First-principles data

Calculations on cubic barium zirconate (No. 221) with G0W0 with the Bethe-Salpeter equation (from r²SCAN) yield a calculated excitonic binding energy entering the optical bandgap of 0.33 eV. Calculations on SrSeO4 (I41/a) with HSE06 yield a calculated direct band gap of 6.00 eV. Calculations on Ba₂SrUO₆ (No. 14) with r²SCAN's bands fitted to HSE06's (with spin-orbit coupling) yield an Eg used (HSE06+SOC) of 3.82 eV. Calculations on LuCuS2 (P3m1) with r2SCAN yield a formation enthalpy of -1.56 eV/atom. With HSE06, with r²SCAN's spin-orbit correction, we obtain for tungsten sulfoselenide (No. 164) a calculated absorber energy bandgap (Eg) in the photodiode of 1.34 eV. Calculations on Ca2MoO4 (Pbam) with HSE06 yield an atomic volume of 12.6 Å3/atom. With r2SCAN, we obtain for a (112) slab of NiRhGe₄ (No. 123) (no spin) a γ_surf of 1.01 J/m². With a thermal average over PBEsol's bands (fitted to HSE06's, with spin-orbit coupling), we obtain for MgGeAs2 (I-42d) a hole transport effective mass m*σ from HSE06 bands of 0.354 m0. With r2SCAN, we obtain for IrPtB (No. 43) a magnetic moment of 0.00 Bohr magnetons per atom. Calculations on Ti₂V(PO₄)₃ (No. 161) (temperature: 300) with Boltzmann equation in the hybrid HSE06 yield a mean relative phonon linewidth at 300 K (BTE, HSE06) of 1.60 % and a κC/(κP + κC) at 300 K (phonon BTE, HSE06) of 11.42 %. With r2SCAN, we obtain for rock-salt ZrB (Fm-3m) a formation enthalpy of -0.44 eV/atom. Calculations on perovskite yttrium scandate with r2SCAN yield an energy separation to the next conduction band at the CBM of 0.10 eV, a smallest separation ΔE_min to the next band for near-edge hole states of 0.07 eV, a mh* along the lightest direction of 0.62 m0, a hole effective mass in the heaviest direction of 4.51 m0, a depth of the highest opposite-spin valence state below the valence band maximum of 0.00 eV and a splitting between the top two valence bands at the VBM of 0.14 eV. Calculations on Sc₃N₂S (No. 164) with r2SCAN yield a shear modulus G of 122 GPa and a Young's modulus of 295 GPa. Calculations on a (101̄2) slab of ordered BaGe₂.₅Si₁.₅O₉ (No. 174) with r2SCAN (remark: may be polar) yield a γ_surf of 1.25 J/m². Calculations on K₃SiF₇ (No. 127) with r²SCAN+rVV10 yield a shear modulus G of 20 GPa and a Young's modulus of 51 GPa. Calculations on TaMoBeB (No. 38) with r2SCAN yield a formation enthalpy of -0.59 eV/atom.